Calculated properties

* rhombohedral Cd2InSbO6 (R3), Zn_Cd defect (3-fold site), 1 in 6: evGW@r2SCAN computed largest spacing between adjacent energy levels near the Fermi level 2.713 eV, computed highest occupied to lowest unoccupied eigenvalue gap 2.713 eV
* rhombohedral Ti3Hf2C2N3 (R-3m), neutral H_i defect, 40-atom cell, from the pure elements: MACE-MPA-0 (machine-learned potential) formation energy 1.1 eV
* monoclinic yttrium scandium nitride (YScN2) (C2/m), (010)-oriented surface, 9.9 Å film: HSE03 computed band-gap energy 1.5 eV
* Pd3Se (Cmcm): PET-OMat-S (machine-learned potential) ΔEf -0.2 eV atom⁻¹
* orthorhombic PdAu2Ag5 intermetallic (Pbam): DFT (LDA) DOS within ~0.4 eV of EF 0.297 states/eV per atom
* bismuth aluminum oxide (BiAlO3), thin (001)-oriented layer, about 10 Å thick (on the ordered crystal's own axes), with Y for the outermost Bi: HISS+SOC EA 2.7 eV
* monoclinic RuAg2O2F4 (C2/m): r2SCAN+rVV10 me* 2.87 m_e
* Y3PdAuAgIn3 (P3), neutral Y-on-In antisite, 27-atom cell: DFT (r2SCAN) average outward movement of the atoms coordinating the defect site 0.076 Å, maximum displacement of a host atom from its unrelaxed position 0.267 Å